DFT results

According to DD-RSH-CAM, LaHgPO (P4/nmm) has a computed min. direct gap of 1.171 eV.